| compound | symmetry | system | functional | surface energy [J/m²] |
|---|---|---|---|---|
| Li2TlMgSbSe4 | R3m, rhombohedral | (10-17)-oriented surface | r2SCAN+rVV10 | 0.42 |